Compound & Space group & Functional & Near-Fermi-level density of states (DOS, window half-width ≈ 0.2 eV) [states/eV per atom] \\
\hline
Cu7 In3 & C2 & PBEsol & 0.257 \\
C5 Ta4 W1 & R-3m & PBE & 0.339 \\